Within r2SCAN meta-GGA, the Na_Cd defect in CdAl2SnO6 (R3) (site fraction 1/7) (remark: doubtful: the moment doesn't fit the electron count, so bands are partly filled on this k-mesh) is found to have a net spin magnetization integrated over the cell of 0.503 Bohr magnetons and a maximum spin magnetic moment on a single atom of 0.023 Bohr magnetons.